DFT results

Task: estimate the LDA result for the (010) face of SnGe4C in Cm (3.8 Å film).
Answer: calculated minimum direct energy gap 0.817 eV

Q: What does HSE12s give for the (100) face of Zn2Cd3Se2Te3 in Imm2 (8.7 Å film)?
A: The calculated minimum direct energy gap is 2.159 eV.

Q: What does HSE12s give for TlI3 (thallium triiodide) in Pnma?
A: The calculated minimum direct energy gap is 2.622 eV.

Task: estimate the PBEsol result for the (100) face of Zn2MgSe2Te in Imm2 (6.2 Å film).
Answer: calculated minimum direct energy gap 2.123 eV

Q: What does HISS give for the (010) face of SnZnBa2 in P2_1/m (14.4 Å film)?
A: The calculated minimum direct energy gap is 0.180 eV.

Task: estimate the HSE12 result for the (010) face of Sn2BaRb2Se4 in C2/m (8.5 Å film).
Answer: calculated minimum direct energy gap 2.128 eV

Q: What does HSE06 give for the (010) face of InZnAgTe3 in Cm (4.5 Å film)?
A: The calculated minimum direct energy gap is 2.317 eV.

Task: estimate the HISS+SOC result for In2GaAl2As5 in Imm2.
Answer: calculated minimum direct energy gap 1.628 eV

Task: estimate the LDA result for a nanosheet of 1T-palladium diselenide (1 layer).
Answer: calculated minimum direct energy gap 1.028 eV

Task: estimate the r2SCAN result for the (11-20) face of ScYRb2S4 in P-3m1 (7.8 Å film).
Answer: calculated minimum direct energy gap 2.535 eV

Q: What does HSE06 give for the (110) surface of Sr2SiO4 in P21/m (7.7 Å film)?
A: The calculated minimum direct energy gap is 3.777 eV.

Q: What does HSE06 give for Pb3S2I2 in C2/m?
A: The calculated minimum direct energy gap is 2.088 eV.

Task: estimate the HISS result for the (010) face of RbH2OF in Pnma (6.2 Å film).
Answer: calculated minimum direct energy gap 7.738 eV

Q: What does r2SCAN+rVV10 give for a sheet of Sn2SSe in Pmc21 (3 layers)?
A: The calculated minimum direct energy gap is 1.374 eV.

Q: What does GW (G0W0@PBE) give for Li2BrI in Cm?
A: The calculated minimum direct energy gap is 6.164 eV.

Q: What does WC give for the (100) surface of InAl4Sb5 in I-4m2 (4.4 Å film)?
A: The calculated minimum direct energy gap is 1.320 eV.

Q: What does sX-LDA give for Cd5S2Se3 in C2?
A: The calculated minimum direct energy gap is 1.373 eV.

Task: estimate the PBEsol result for Cd2Mg2S3Te in R3m.
Answer: calculated minimum direct energy gap 0.439 eV

Task: estimate the HSE12 result for the (101) face of CuAlSe2 (copper aluminum diselenide) in P4_2/m (8.3 Å film).
Answer: calculated minimum direct energy gap 3.460 eV
As measured, bulk CuAlSe2 (I-42d) has a band gap of 2.67 eV (direct).

Task: estimate the HISS result for the (010) face of AcCN2F in P2_1/m (6.2 Å film).
Answer: calculated minimum direct energy gap 5.080 eV

Q: What does HISS+SOC give for the (010) face of HgCu2GeS3Te in Cm (11.9 Å film)?
A: The calculated minimum direct energy gap is 1.982 eV.

Q: What does HSE03 give for CdBeO2 in I-42d?
A: The calculated minimum direct energy gap is 2.800 eV.

Task: estimate the HISS result for Hg2MgTe3 in Cmc2_1.
Answer: calculated minimum direct energy gap 1.390 eV and hole effective mass mh* harmonically averaged over directions 0.257 m₀

Q: What does HISS+SOC give for a (001) film of RhNbO4 (about 13 Å thick (on the ordered crystal's own axes), with S for the outermost O)?
A: The calculated minimum direct energy gap is 1.702 eV.